First-principles data

r²SCAN+D3(BJ) predicts that monoclinic NSbSe (P2₁/c) (ε_biax = -1% in the (001) plane) has a direction-averaged hole mass mh (harmonic mean) of 0.280 m0.
DFT (PBEsol) gives Ba3MoO6 (C2/m) (+4.5% shear strain between [100] and [010]) a direction-averaged hole mass mh (harmonic mean) of 1.809 m0, a strain energy Es of 0.856 meV per atom and a shear stress of 0.416 GPa.
DFT (PBEsol) predicts that delafossite CuO₂Y (R3̄m) ((0001) plane strained biaxially by +3%, remaining dimensions unchanged) has a direction-averaged hole mass mh (harmonic mean) of 1.681 m0, a strain energy Es of 18.92 meV per atom and a mean biaxial stress (tension positive) of 6.861 GPa.
SOGGA predicts that phenanthrene (C₁₄H₁₀) (at 2 gigapascals) has a direction-averaged hole mass mh (harmonic mean) of 1.789 m0.
DFT (r2SCAN) gives tetragonal Cu₂GaS₄Sc (I4̄) (remark: doubtful) a direction-averaged hole mass mh (harmonic mean) of 2.956 m0.
r²SCAN+D3(BJ)-ATM gives Al5GaN5As (P1) (+1.2% biaxial strain in the (001) plane) a direction-averaged hole mass mh (harmonic mean) of 0.746 m0, a strain energy Es of 3.231 meV per atom and a mean biaxial stress (tension positive) of 3.534 GPa.
DFT (PBEsol) predicts that tetragonal Br₂Ca₂FH (P4̄m2) (remark: doubtful: it relaxed to a cell whose proportions differ from the given one's by over 8%) has a direction-averaged hole mass mh (harmonic mean) of 1.350 m0, a Hill shear modulus of 17.15 GPa, an E_VRH of 40.95 GPa, a second-order elastic constant C11 of 89.20 GPa and a second-order elastic constant C12 of 15.14 GPa.
PBEsol+D3(BJ) predicts that orthorhombic CdCu₂SiTe₄ (Ama2) (under +4.5% shear between [100] and [010]) has a direction-averaged hole mass mh (harmonic mean) of 0.162 m0.
DFT (PBEsol) gives Cd2Zr3O8 (C2/m) (+0.5% biaxial strain in the (010) plane) (remark: doubtful) a direction-averaged hole mass mh (harmonic mean) of 1.756 m0.
GLLB-SC predicts that AgBC4N4 (P-43m) (remark: doubtful) has a direction-averaged hole mass mh (harmonic mean) of 4.391 m0.
DFT (PBEsol) gives tetragonal Be₂Cd₃SSe₄ (I4̄m2) (ε_biax = +3% in the (001) plane) a direction-averaged hole mass mh (harmonic mean) of 0.281 m0, a strain energy Es of 7.846 meV per atom and a mean biaxial stress (tension positive) of 1.895 GPa.
DFT (r2SCAN) gives tetragonal AgAl₂CuS₄ (I4̄2m) (at 20 gigapascals) a direction-averaged hole mass mh (harmonic mean) of 0.614 m0.
vdW-DF-C09 predicts that monoclinic FeNb₂S₆ (Cm) (uniaxially strained by -1.6% along [010]) (remark: doubtful) has a direction-averaged hole mass mh (harmonic mean) of 2.394 m0.
DFT (r2SCAN) predicts that Cd8SeTe7 (Pmm2) has a direction-averaged hole mass mh (harmonic mean) of 0.210 m0, a Hill shear modulus of 14.19 GPa, an E_VRH of 38.22 GPa, a Poisson's ratio νH in the Hill approximation of 0.346 and a polycrystalline P-wave velocity of 3.270 km/s.
r²SCAN+rVV10 predicts that monoclinic ordered GeS₀.₂₅Se₀.₇₅ (Pm) has a direction-averaged hole mass mh (harmonic mean) of 1.178 m0.
LAK predicts that orthorhombic Cd₂Cs₂KMg₂RbSb₄ (Fmm2) (uniaxially strained by +2.4% along [100]) has a direction-averaged hole mass mh (harmonic mean) of 0.408 m0.